BN (boron nitride) (F-43m), nickel at an interstitial site (Niᵢ), neutral
functional: HSE06
minimum nickel–nitrogen separation r_min: 1.69 Å
k_stretch(Ni–N) for the nearest N: 35.0 eV/Å²
separation of nickel from its 2nd nearest neighbouring nitrogen atom: 1.76 Å
radial Ni–N force constant kr (2nd closest neighbouring N atom): 25.3 eV/Å²
Ni–N distance (3rd nearest N atom): 1.78 Å
Ni–N stretching force constant for the 3rd nearest N atom: 22.3 eV/Å²

wurtzite GaN (P63mc), Ni on Ga's site, neutral, 3 unpaired electrons
functional: HSE06
radial distance R of the 4 nearest N atoms from Ni: 1.94 Å
Ni–N bond-stretching stiffness for each of the 4 N atoms closest to Ni: 6.5 eV/Å²